First-principles data

crystal  system  functional  remark  result
aqueous Si-Si bond oxidation reaction Si(SiH₃)(OH)₂-SiH₃ + H₂O₂ (cluster model of silicon)  4 further explicit waters, etchant at 1 mol/L, multistep oxidation  ωB97M-V/SMD//B3LYP-D4  this method missed its lab check  gas-phase electronic part of the Gibbs energy barrier at 25 °C 36.5 kJ/mol; continuum solvation part of the Gibbs energy barrier at 25 °C -3.8 kJ/mol; zero-point part of the Gibbs energy barrier at 25 °C 0.8 kJ/mol; thermal enthalpy part of the Gibbs energy barrier at 25 °C -2.1 kJ/mol; entropic (-TΔS) part of the Gibbs energy barrier at 25 °C 57.9 kJ/mol
hydrolytic cleavage of the molybdenum–oxygen bond of the MoO₃ model compound MoO₂(OH)-OMoO₂OH by H₃O⁺ in aqueous acid  2 further explicit waters, etchant at 1 mol/L, hydrolysis  ωB97M-V/SMD//B3LYP-D4  this method missed its lab check; the metal has fewer neighbors than in many solids, so may react far more easily than its film; the metal may hold too few waters; ωB97M-V's barriers on metals are below measured ones; forms with a further bridge, which can be much lower, were left out  gas-phase electronic part of the Gibbs energy barrier at 25 °C -66.8 kJ/mol; continuum solvation part of the Gibbs energy barrier at 25 °C 52.8 kJ/mol; zero-point part of the Gibbs energy barrier at 25 °C 4.1 kJ/mol; thermal enthalpy part of the Gibbs energy barrier at 25 °C -3.1 kJ/mol; entropic (-TΔS) part of the Gibbs energy barrier at 25 °C 60.6 kJ/mol
the aqueous oxidation of the Si-Si bond of SiH2-Si on an edge of a ten-atom cage cut from silicon and capped with H, as on a (100) face (a cluster model of silicon) by peracetic acid with HF  3 further explicit waters, etchant at 1 mol/L, its parts already together, multistep oxidation  ωB97M-V/SMD//B3LYP-D4  this method missed its lab check  gas-phase electronic part of the Gibbs energy barrier at 25 °C 84.6 kJ/mol; continuum solvation part of the Gibbs energy barrier at 25 °C -21.0 kJ/mol; zero-point part of the Gibbs energy barrier at 25 °C 1.7 kJ/mol; thermal enthalpy part of the Gibbs energy barrier at 25 °C 2.0 kJ/mol; entropic (-TΔS) part of the Gibbs energy barrier at 25 °C 53.5 kJ/mol
Ge–F bond cleavage in Ge(OH)₃-F by HF₂⁻ in aqueous solution  3 further explicit waters, etchant at 1 mol/L, associative path  ωB97M-V/SMD//B3LYP-D4  this method missed its lab check  gas-phase electronic part of the Gibbs energy barrier at 25 °C 72.5 kJ/mol; continuum solvation part of the Gibbs energy barrier at 25 °C -37.2 kJ/mol; zero-point part of the Gibbs energy barrier at 25 °C -9.0 kJ/mol; thermal enthalpy part of the Gibbs energy barrier at 25 °C 0.4 kJ/mol; entropic (-TΔS) part of the Gibbs energy barrier at 25 °C -2.0 kJ/mol
reaction of H₃PO₄ with Sc(OH)₂(H₂O)–OSc(OH)₂(H₂O) (model compound for Sc₂O₃) that cleaves the Sc–O linkage in aqueous solution  3 further explicit waters, etchant at 1 mol/L, a path on which the metal first binds the new group  ωB97M-V/SMD//B3LYP-D4  this method missed its lab check; the metal has fewer neighbors than in many solids, so may react far more easily than its film; the metal may hold too few waters; ωB97M-V's barriers on metals are below measured ones; forms with a further bridge, which can be much lower, were left out  gas-phase electronic part of the Gibbs energy barrier at 25 °C -9.4 kJ/mol; continuum solvation part of the Gibbs energy barrier at 25 °C 67.1 kJ/mol; zero-point part of the Gibbs energy barrier at 25 °C -12.1 kJ/mol; thermal enthalpy part of the Gibbs energy barrier at 25 °C -1.5 kJ/mol; entropic (-TΔS) part of the Gibbs energy barrier at 25 °C 3.1 kJ/mol
aqueous cleavage of the Si-N bond of SiCl(OH)2-NHSiH3 (a cluster model of nitride with leftover Cl) by HO2⁻ (keeping its O-O bond)  3 further explicit waters, etchant at 1 mol/L, associative path  ωB97M-V/SMD//B3LYP-D4  this method missed its lab check; ωB97M-V's Si-N barriers are far below those from measured etch rates  gas-phase electronic part of the Gibbs energy barrier at 25 °C 94.8 kJ/mol; continuum solvation part of the Gibbs energy barrier at 25 °C -24.9 kJ/mol; zero-point part of the Gibbs energy barrier at 25 °C -10.2 kJ/mol; thermal enthalpy part of the Gibbs energy barrier at 25 °C -4.5 kJ/mol; entropic (-TΔS) part of the Gibbs energy barrier at 25 °C 9.3 kJ/mol
hydrolytic cleavage of the tantalum–oxygen bond of the Ta₂O₅ model compound TaO(OH)₂-OTaO(OH)₂ by H₃O⁺ in aqueous acid  3 further explicit waters, etchant at 1 mol/L, hydrolysis  ωB97M-V/SMD//B3LYP-D4  this method missed its lab check; the metal has fewer neighbors than in many solids, so may react far more easily than its film; the metal may hold too few waters; ωB97M-V's barriers on metals are below measured ones; forms with a further bridge, which can be much lower, were left out  gas-phase electronic part of the Gibbs energy barrier at 25 °C 80.7 kJ/mol; continuum solvation part of the Gibbs energy barrier at 25 °C -13.0 kJ/mol; zero-point part of the Gibbs energy barrier at 25 °C 0.5 kJ/mol; thermal enthalpy part of the Gibbs energy barrier at 25 °C -1.7 kJ/mol; entropic (-TΔS) part of the Gibbs energy barrier at 25 °C 1.3 kJ/mol
reaction of H₃PO₄ with In(OH)₂(H₂O)–NH₂ (model compound for InN) that cleaves the In–N linkage in aqueous solution  3 further explicit waters, etchant at 1 mol/L, a path on which the metal first binds the new group  ωB97M-V/SMD//B3LYP-D4  this method missed its lab check; the metal has fewer neighbors than in many solids, so may react far more easily than its film; the metal may hold too few waters; ωB97M-V's barriers on metals are below measured ones  gas-phase electronic part of the Gibbs energy barrier at 25 °C 161.6 kJ/mol; continuum solvation part of the Gibbs energy barrier at 25 °C -95.0 kJ/mol; zero-point part of the Gibbs energy barrier at 25 °C -8.4 kJ/mol; thermal enthalpy part of the Gibbs energy barrier at 25 °C 1.5 kJ/mol; entropic (-TΔS) part of the Gibbs energy barrier at 25 °C -4.8 kJ/mol
wet-etch step in which HF(aq) cleaves the Ga-O bond of Ga(OH)₂(H₂O)-OZn(OH)(H₂O)₂ (a cluster standing in for IGZO, ITO or another oxide of In, Ga, Zn or Sn)  3 further explicit waters, etchant at 1 mol/L, a path on which the metal first binds the new group  ωB97M-V/SMD//B3LYP-D4  this method missed its lab check; the metal has fewer neighbors than in many solids, so may react far more easily than its film; the metal may hold too few waters; ωB97M-V's barriers on metals are below measured ones; forms with a further bridge, which can be much lower, were left out  gas-phase electronic part of the Gibbs energy barrier at 25 °C 139.3 kJ/mol; continuum solvation part of the Gibbs energy barrier at 25 °C -90.5 kJ/mol; zero-point part of the Gibbs energy barrier at 25 °C -8.1 kJ/mol; thermal enthalpy part of the Gibbs energy barrier at 25 °C 2.7 kJ/mol; entropic (-TΔS) part of the Gibbs energy barrier at 25 °C -7.4 kJ/mol
Si–Si bond rupture in aqueous medium with F⁻ as the etching species (silicon represented by the cluster Si(SiH₃)F₂–SiH₃)  2 further explicit waters, etchant at 1 mol/L, associative path  ωB97M-V/SMD//B3LYP-D4  this method missed its lab check  gas-phase electronic part of the Gibbs energy barrier at 25 °C 67.0 kJ/mol; continuum solvation part of the Gibbs energy barrier at 25 °C -6.5 kJ/mol; zero-point part of the Gibbs energy barrier at 25 °C -4.1 kJ/mol; thermal enthalpy part of the Gibbs energy barrier at 25 °C -1.5 kJ/mol; entropic (-TΔS) part of the Gibbs energy barrier at 25 °C 3.2 kJ/mol
aqueous cleavage of the Si-O bond of SiF3-OAl(OH)3⁻ (a cluster model of a silicate of Al) by water (helped by H3PO4)  3 further explicit waters, etchant at 1 mol/L, associative path  ωB97M-V/SMD//B3LYP-D4  this method missed its lab check; the vibrations don't confirm a saddle; the metal has fewer neighbors than in many solids, so may react far more easily than its film; the metal may hold too few waters; forms with a further bridge, which can be much lower, were left out  gas-phase electronic part of the Gibbs energy barrier at 25 °C -46.3 kJ/mol; continuum solvation part of the Gibbs energy barrier at 25 °C 84.7 kJ/mol; zero-point part of the Gibbs energy barrier at 25 °C -2.8 kJ/mol; thermal enthalpy part of the Gibbs energy barrier at 25 °C -1.7 kJ/mol; entropic (-TΔS) part of the Gibbs energy barrier at 25 °C 3.1 kJ/mol
aqueous oxidation of the Ge-Ge bond of GeH3-GeH3 (a cluster model of germanium) by H2O2 with HF  3 further explicit waters, etchant at 1 mol/L, its parts already together, one-step oxidation  ωB97M-V/SMD//B3LYP-D4  this method missed its lab check; B3LYP-D4 and ωB97M-V disagree, so the saddle may be misplaced; probably too high, as this functional overestimates saddles with a long O-O bond; ωB97M-V's barriers for Ge and SiGe are far above those from measured etch rates  gas-phase electronic part of the Gibbs energy barrier at 25 °C 123.7 kJ/mol; continuum solvation part of the Gibbs energy barrier at 25 °C 7.0 kJ/mol; zero-point part of the Gibbs energy barrier at 25 °C -7.0 kJ/mol; thermal enthalpy part of the Gibbs energy barrier at 25 °C 2.1 kJ/mol; entropic (-TΔS) part of the Gibbs energy barrier at 25 °C 44.5 kJ/mol
hydrated HF₂⁻ cleaving the Ge-Ge bond of Ge(OGeH₃)₂(GeH₃)-GeH₃, a cluster model of Ge under its native oxide  3 further explicit waters, etchant at 1 mol/L, direct path with no adduct  ωB97M-V/SMD//B3LYP-D4  this method missed its lab check; ωB97M-V's barriers for Ge and SiGe are far above those from measured etch rates  gas-phase electronic part of the Gibbs energy barrier at 25 °C -2.8 kJ/mol; continuum solvation part of the Gibbs energy barrier at 25 °C 58.6 kJ/mol; zero-point part of the Gibbs energy barrier at 25 °C 1.6 kJ/mol; thermal enthalpy part of the Gibbs energy barrier at 25 °C -1.2 kJ/mol; entropic (-TΔS) part of the Gibbs energy barrier at 25 °C 58.6 kJ/mol
the aqueous oxidation of the Si-H bond of SiH(GeH3)2-H (a cluster model of SiGe) by peracetic acid  3 further explicit waters, etchant at 1 mol/L, one-step oxidation  ωB97M-V/SMD//B3LYP-D4  this method missed its lab check  gas-phase electronic part of the Gibbs energy barrier at 25 °C 133.5 kJ/mol; continuum solvation part of the Gibbs energy barrier at 25 °C -34.8 kJ/mol; zero-point part of the Gibbs energy barrier at 25 °C -4.8 kJ/mol
Zr–O bond cleavage in Zr(OH)₃-OZr(OH)₃ (a cluster model of ZrO₂) by F⁻ in aqueous solution  no further explicit waters, etchant at 1 mol/L, a path on which the metal first binds the new group  ωB97M-V/SMD//B3LYP-D4  this method missed its lab check; the metal has fewer neighbors than in many solids, so may react far more easily than its film; the metal may hold too few waters; with so few waters the barrier may be far off; ωB97M-V's barriers on metals are below measured ones; forms with a further bridge, which can be much lower, were left out  gas-phase electronic part of the Gibbs energy barrier at 25 °C 84.5 kJ/mol; continuum solvation part of the Gibbs energy barrier at 25 °C 0.2 kJ/mol; zero-point part of the Gibbs energy barrier at 25 °C 5.4 kJ/mol; thermal enthalpy part of the Gibbs energy barrier at 25 °C -6.2 kJ/mol; entropic (-TΔS) part of the Gibbs energy barrier at 25 °C 12.4 kJ/mol
Ge–Si oxidation by H₂SO₅(aq) in SiGe modeled as the GeH₂(OH)-SiH₃ cluster  3 further explicit waters, etchant at 1 mol/L, its parts already together, multistep oxidation  ωB97M-V/SMD//B3LYP-D4  this method missed its lab check; ωB97M-V's barriers for Ge and SiGe are far above those from measured etch rates  gas-phase electronic part of the Gibbs energy barrier at 25 °C 18.8 kJ/mol; continuum solvation part of the Gibbs energy barrier at 25 °C 5.2 kJ/mol; zero-point part of the Gibbs energy barrier at 25 °C 4.5 kJ/mol; thermal enthalpy part of the Gibbs energy barrier at 25 °C -1.7 kJ/mol; entropic (-TΔS) part of the Gibbs energy barrier at 25 °C 56.1 kJ/mol
aqueous etch step in which water breaks the Si-O bond of the Ga-silicate cluster SiF₃-OGa(OH)₂(H₂O) with the aid of H₃PO₄  3 further explicit waters, etchant at 1 mol/L, associative path  ωB97M-V/SMD//B3LYP-D4  this method missed its lab check; the vibrations don't confirm a saddle; the metal has fewer neighbors than in many solids, so may react far more easily than its film; the metal may hold too few waters; forms with a further bridge, which can be much lower, were left out  gas-phase electronic part of the Gibbs energy barrier at 25 °C -20.5 kJ/mol; continuum solvation part of the Gibbs energy barrier at 25 °C 67.4 kJ/mol; zero-point part of the Gibbs energy barrier at 25 °C -9.3 kJ/mol; thermal enthalpy part of the Gibbs energy barrier at 25 °C 3.6 kJ/mol; entropic (-TΔS) part of the Gibbs energy barrier at 25 °C -9.9 kJ/mol
the aqueous cleavage of the Ga-N bond of Ga(OH)F(H2O)-NHGa(OH)2(H2O) (a cluster model of GaN) by HF  3 further explicit waters, etchant at 1 mol/L, a path on which the metal first binds the new group  ωB97M-V/SMD//B3LYP-D4  this method missed its lab check; the metal has fewer neighbors than in many solids, so may react far more easily than its film; the metal may hold too few waters; ωB97M-V's barriers on metals are below measured ones; forms with a further bridge, which can be much lower, were left out  gas-phase electronic part of the Gibbs energy barrier at 25 °C 78.5 kJ/mol; continuum solvation part of the Gibbs energy barrier at 25 °C -10.9 kJ/mol; zero-point part of the Gibbs energy barrier at 25 °C -3.8 kJ/mol; thermal enthalpy part of the Gibbs energy barrier at 25 °C 0.2 kJ/mol; entropic (-TΔS) part of the Gibbs energy barrier at 25 °C -1.3 kJ/mol
aqueous oxidation of the Si-P bond of SiH2(OH)-PH2 (a cluster model of phosphorus-doped silicon) by ClO⁻  3 further explicit waters, etchant at 1 mol/L, multistep oxidation  ωB97M-V/SMD//B3LYP-D4  this method missed its lab check; only the oxidant's O transfer was searched, and its Cl transfer may be much faster  gas-phase electronic part of the Gibbs energy barrier at 25 °C -80.6 kJ/mol; continuum solvation part of the Gibbs energy barrier at 25 °C 62.2 kJ/mol; zero-point part of the Gibbs energy barrier at 25 °C 11.9 kJ/mol; thermal enthalpy part of the Gibbs energy barrier at 25 °C -2.9 kJ/mol; entropic (-TΔS) part of the Gibbs energy barrier at 25 °C 57.3 kJ/mol
aqueous etch step in which the Si-O bond of the Sn-silicate cluster SiF₃-OSn(OH)₃ is acid-hydrolyzed with H₃O⁺  3 further explicit waters, etchant at 1 mol/L, associative path  ωB97M-V/SMD//B3LYP-D4  this method missed its lab check; a structure keeps a stray imaginary mode; the metal has fewer neighbors than in many solids, so may react far more easily than its film; the metal may hold too few waters; forms with a further bridge, which can be much lower, were left out  gas-phase electronic part of the Gibbs energy barrier at 25 °C 75.6 kJ/mol; continuum solvation part of the Gibbs energy barrier at 25 °C -33.9 kJ/mol; zero-point part of the Gibbs energy barrier at 25 °C -8.0 kJ/mol; thermal enthalpy part of the Gibbs energy barrier at 25 °C -6.0 kJ/mol; entropic (-TΔS) part of the Gibbs energy barrier at 25 °C 13.8 kJ/mol
Si–O bond cleavage in the hafnium silicate cluster model SiF₃–OHf(OH)₃ by F⁻ in aqueous solution  3 further explicit waters, etchant at 1 mol/L, associative path  ωB97M-V/SMD//B3LYP-D4  this method missed its lab check; the metal has fewer neighbors than in many solids, so may react far more easily than its film; the metal may hold too few waters; forms with a further bridge, which can be much lower, were left out  gas-phase electronic part of the Gibbs energy barrier at 25 °C 61.3 kJ/mol; continuum solvation part of the Gibbs energy barrier at 25 °C -2.5 kJ/mol; zero-point part of the Gibbs energy barrier at 25 °C -17.6 kJ/mol; thermal enthalpy part of the Gibbs energy barrier at 25 °C -2.3 kJ/mol; entropic (-TΔS) part of the Gibbs energy barrier at 25 °C 3.8 kJ/mol
H₃PO₄-aided breaking of the Si-Si bond by H2O under aqueous conditions in silicon modeled as the cluster SiH(OH)₂-SiH₃  3 further explicit waters, etchant at 1 mol/L, direct path with no adduct  ωB97M-V/SMD//B3LYP-D4  this method missed its lab check  gas-phase electronic part of the Gibbs energy barrier at 25 °C 25.6 kJ/mol; continuum solvation part of the Gibbs energy barrier at 25 °C 18.0 kJ/mol; zero-point part of the Gibbs energy barrier at 25 °C 4.3 kJ/mol; thermal enthalpy part of the Gibbs energy barrier at 25 °C -2.8 kJ/mol; entropic (-TΔS) part of the Gibbs energy barrier at 25 °C 57.3 kJ/mol
aqueous cleavage of the Si-O bond of SiF-O at a corner of the prism Si6O9, on the edge between its two triangles, whose other corners bear H (a cluster model of SiO2) by F⁻  3 further explicit waters, etchant at 1 mol/L, associative path  ωB97M-V/SMD//B3LYP-D4  this method missed its lab check  gas-phase electronic part of the Gibbs energy barrier at 25 °C 106.8 kJ/mol; continuum solvation part of the Gibbs energy barrier at 25 °C -56.2 kJ/mol; zero-point part of the Gibbs energy barrier at 25 °C -8.0 kJ/mol; thermal enthalpy part of the Gibbs energy barrier at 25 °C -6.8 kJ/mol; entropic (-TΔS) part of the Gibbs energy barrier at 25 °C 14.2 kJ/mol
aqueous oxidation of the Si-Si bond of Si(OH)-Si at a corner of a ten-atom cage cut from silicon and capped with H, as on a (111) face (a cluster model of silicon) by H2SO5  3 further explicit waters, etchant at 1 mol/L, its parts already together, multistep oxidation  ωB97M-V/SMD//B3LYP-D4  this method missed its lab check  gas-phase electronic part of the Gibbs energy barrier at 25 °C 12.6 kJ/mol; continuum solvation part of the Gibbs energy barrier at 25 °C 31.4 kJ/mol; zero-point part of the Gibbs energy barrier at 25 °C -3.9 kJ/mol; thermal enthalpy part of the Gibbs energy barrier at 25 °C 1.3 kJ/mol; entropic (-TΔS) part of the Gibbs energy barrier at 25 °C 54.2 kJ/mol
aqueous oxidation of the Si-Sb bond of Si(OH)3-SbH2 (a cluster model of antimony-doped silicon) by H2O2  3 further explicit waters, etchant at 1 mol/L, multistep oxidation  ωB97M-V/SMD//B3LYP-D4  this method missed its lab check  gas-phase electronic part of the Gibbs energy barrier at 25 °C -38.8 kJ/mol; continuum solvation part of the Gibbs energy barrier at 25 °C 75.8 kJ/mol; zero-point part of the Gibbs energy barrier at 25 °C 7.2 kJ/mol; thermal enthalpy part of the Gibbs energy barrier at 25 °C -5.3 kJ/mol; entropic (-TΔS) part of the Gibbs energy barrier at 25 °C 63.0 kJ/mol
neutral aqueous hydrolysis of TaO(OH)₂–OTaO(OH)₂ (a cluster mimicking Ta₂O₅) at the Ta–O bond  2 further explicit waters, in pure water, hydrolysis  ωB97M-V/SMD//B3LYP-D4  this method missed its lab check; rough, as its top isn't a saddle; the metal has fewer neighbors than in many solids, so may react far more easily than its film; the metal may hold too few waters; ωB97M-V's barriers on metals are below measured ones; forms with a further bridge, which can be much lower, were left out  gas-phase electronic part of the Gibbs energy barrier at 25 °C 64.0 kJ/mol; continuum solvation part of the Gibbs energy barrier at 25 °C -9.4 kJ/mol; zero-point part of the Gibbs energy barrier at 25 °C 0.8 kJ/mol; thermal enthalpy part of the Gibbs energy barrier at 25 °C -0.5 kJ/mol; entropic (-TΔS) part of the Gibbs energy barrier at 25 °C -1.1 kJ/mol
aqueous cleavage of the Si-O bond of SiF2-O in the ring SiF2O(SiH2O) (a cluster model of strained SiO2) by F⁻  3 further explicit waters, etchant at 1 mol/L, associative path  ωB97M-V/SMD//B3LYP-D4  this method missed its lab check; rough, as its top isn't a saddle  gas-phase electronic part of the Gibbs energy barrier at 25 °C -22.8 kJ/mol; continuum solvation part of the Gibbs energy barrier at 25 °C -1.2 kJ/mol; zero-point part of the Gibbs energy barrier at 25 °C 5.5 kJ/mol; thermal enthalpy part of the Gibbs energy barrier at 25 °C 0.9 kJ/mol
the aqueous cleavage of the Zr-O bond of Zr(OH)3-OZr(OH)3 (a cluster model of ZrO2) by acid hydrolysis with H3O⁺  1 further explicit water, etchant at 1 mol/L, hydrolysis  ωB97M-V/SMD//B3LYP-D4  this method missed its lab check; a structure keeps a stray imaginary mode; the metal has fewer neighbors than in many solids, so may react far more easily than its film; the metal may hold too few waters; with so few waters the barrier may be far off; ωB97M-V's barriers on metals are below measured ones; forms with a further bridge, which can be much lower, were left out  gas-phase electronic part of the Gibbs energy barrier at 25 °C 65.4 kJ/mol; continuum solvation part of the Gibbs energy barrier at 25 °C -6.9 kJ/mol; zero-point part of the Gibbs energy barrier at 25 °C -5.7 kJ/mol; thermal enthalpy part of the Gibbs energy barrier at 25 °C -2.6 kJ/mol; entropic (-TΔS) part of the Gibbs energy barrier at 25 °C 4.5 kJ/mol
Ge-Si bond breaking by OH⁻(aq) in SiGe modeled as a Ge(SiH₃)(OH)₂-SiH₃ cluster  4 further explicit waters, etchant at 1 mol/L, associative path  ωB97M-V/SMD//B3LYP-D4  this method missed its lab check; ωB97M-V's barriers for Ge and SiGe are far above those from measured etch rates  gas-phase electronic part of the Gibbs energy barrier at 25 °C -83.2 kJ/mol; continuum solvation part of the Gibbs energy barrier at 25 °C 83.0 kJ/mol; zero-point part of the Gibbs energy barrier at 25 °C 13.9 kJ/mol; thermal enthalpy part of the Gibbs energy barrier at 25 °C -2.1 kJ/mol; entropic (-TΔS) part of the Gibbs energy barrier at 25 °C 59.1 kJ/mol
aqueous cleavage of the Si-C bond of Si(OH)2-CH2 in the ring Si(OH)2CH2(SiH2CH2) (a cluster model of SiC or SiCO) by acid hydrolysis with H3O⁺  3 further explicit waters, etchant at 1 mol/L, direct path with no adduct  ωB97M-V/SMD//B3LYP-D4  this method missed its lab check; probably too high, as the hydronium must stay beside the bond  gas-phase electronic part of the Gibbs energy barrier at 25 °C -4.3 kJ/mol; continuum solvation part of the Gibbs energy barrier at 25 °C 59.1 kJ/mol; zero-point part of the Gibbs energy barrier at 25 °C 3.1 kJ/mol; thermal enthalpy part of the Gibbs energy barrier at 25 °C -4.0 kJ/mol; entropic (-TΔS) part of the Gibbs energy barrier at 25 °C 61.5 kJ/mol
Sn–O bond cleavage in SnF₃-OSn(OH)₃ (a cluster model of SnO₂) by F⁻ in aqueous solution  3 further explicit waters, etchant at 1 mol/L, a path on which the metal first binds the new group  ωB97M-V/SMD//B3LYP-D4  this method missed its lab check; rough, as its top isn't a saddle; the metal has fewer neighbors than in many solids, so may react far more easily than its film; the metal may hold too few waters; ωB97M-V's barriers on metals are below measured ones; forms with a further bridge, which can be much lower, were left out  gas-phase electronic part of the Gibbs energy barrier at 25 °C 59.3 kJ/mol; continuum solvation part of the Gibbs energy barrier at 25 °C 27.0 kJ/mol; zero-point part of the Gibbs energy barrier at 25 °C -3.7 kJ/mol; thermal enthalpy part of the Gibbs energy barrier at 25 °C 1.2 kJ/mol; entropic (-TΔS) part of the Gibbs energy barrier at 25 °C -4.3 kJ/mol
Si-O bond breaking by OH⁻(aq) in SiO₂ modeled as a SiF₃-OSiH₃ cluster  6 further explicit waters, etchant at 1 mol/L, associative path  ωB97M-V/SMD//B3LYP-D4  this method missed its lab check  gas-phase electronic part of the Gibbs energy barrier at 25 °C 91.0 kJ/mol; continuum solvation part of the Gibbs energy barrier at 25 °C -41.9 kJ/mol; zero-point part of the Gibbs energy barrier at 25 °C -3.4 kJ/mol; thermal enthalpy part of the Gibbs energy barrier at 25 °C -5.0 kJ/mol; entropic (-TΔS) part of the Gibbs energy barrier at 25 °C 11.8 kJ/mol